With PBEsol ΔSCF on r2SCAN+rVV10 geometries, we obtain for a surface O atom (bonded to H and Si, and to Al of the adsorbate; donating an H bond to O; 0.1 Å below the adsorbate-free surface's top heavy atom) beside the adsorbed product of the step O-AlMe2* + H → O-AlMe(CH2)* + H2 (earlier: AlMe3 monomer binds at O-H and loses Me as CH4) on α-cristobalite SiO2(101) with 4.9 single silanols per nm² (coverage 0.61 per nm²) (remark: its lab check passed, but had no case like this; the product may have lower forms) an O 1s binding energy (referenced to the vacuum level of the adsorbate-free surface, calibrated to one measured line) of 539.66 eV and an O 1s core-level shift with respect to the substrate line of 1.72 eV.
With PBEsol ΔSCF on r2SCAN+rVV10 geometries, we obtain for a surface O atom (bonded to 2 H and Hf; donating an H bond to O; 0.1 Å above the adsorbate-free surface's top heavy atom) beside reacted HI (split into I (on Hf) and H (on O)) on hydroxylated monoclinic HfO2(-111), with 2.3 terminal OH and 2.3 bridging OH per nm² (coverage 0.76 per nm²) (remark: its lab check passed, but had no case like this; other products may be lower) an O 1s binding energy (referenced to the vacuum level of the adsorbate-free surface, calibrated to one measured line) of 538.63 eV and an O 1s core-level shift with respect to the substrate line of 3.28 eV.
With r2SCAN ΔSCF on r2SCAN+rVV10 geometries, we obtain for a surface O atom (bonded to H and Al, and to Si of the adsorbate; 0.5 Å below the adsorbate-free surface's top heavy atom) beside intact adsorbed SiBr4 on amorphous Al2O3 bearing 7.2 OH groups per square nanometer (coverage 0.90 × 10¹⁴ cm⁻²) (remark: its lab check passed, but had no case like this; one small patch, and a learned potential made the glass; the surface is metastable, as it has a lower form; at best metastable, as a reacted form is lower) an O 1s binding energy (referenced to the vacuum level of the adsorbate-free surface, calibrated to one measured line) of 538.32 eV, an O 1s core-level shift with respect to the substrate line of 2.28 eV, an O 1s XPS shift due to initial-state effects, measured from the substrate's own peak of 2.00 eV and a final-state component of the O 1s CLS (referenced to the substrate line) of 0.28 eV.